Calculated properties

AuNiS₂ [R3̄m]
functional: SevenNet-l3i5 (machine-learned potential)
remark: without LO-TO splitting
maximum zone-center phonon frequency (no LO-TO splitting): 410 cm⁻¹

WPdPt [Cmcm], on the lattice of WPdNi
functional: GGA-PBEsol
remark: without LO-TO splitting
maximum zone-center phonon frequency (no LO-TO splitting): 299 cm⁻¹